{"formula": "F on S's site in free-standing monolayer MoS2 (2H) under 2% biaxial tension", "xc": "rev-vdW-DF2", "remark": "not checked against measurements", "neutral formation energy with elemental references F2 gas and α-sulfur [eV]": -0.34}